Simulation summary

crystal, symmetry, method, remark, ΔE_f [eV per atom], experiment
W4CdZnMg2O16, No. 5, PBE, doubtful: it includes the strain energy of another functional's geometry, -2.19, -
AlGa4As2P2Sb, No. 8, PBE+D3(BJ), doubtful: it includes the strain energy of another functional's geometry, -0.31, -
Ga2SbBi, No. 122, r2SCAN, doubtful: it includes the strain energy of another functional's geometry, -0.12, -
FeLiP, No. 129, r2SCAN, doubtful: it includes the strain energy of another functional's geometry, -0.56, -
AgSe3, No. 229, PBEsol, -, 0.00, -
PbSnGe2, No. 160, PBE+D3(BJ), doubtful: it includes the strain energy of another functional's geometry, 0.18, -
Ge3N4, I-43d, PBEsol, doubtful, -0.11, Ge3N4 (phase not stated): formation enthalpy = -15.1 kcal/mol (298 K)
TiMoN2, P-6m2, PBEsol, -, -1.12, -